Simulation summary

TiNb$_2$Ta$_3$C$_6$ (space group P-1), $\mathrm{V_{C}}^{×}$ defect (next to 2 Nb, 3 Ta and 1 Ti), 24-atom cell, from the pure elements by HSE06 (remark: doubtful: it includes the strain energy of another functional's geometry) → defect formation enthalpy ΔH$_f$ 0.48 eV
Sn$_3$In$_3$SrBa$_2$H$_3$ (space group R3) by PET-OMAD-S (machine-learned potential) → bulk modulus 37 GPa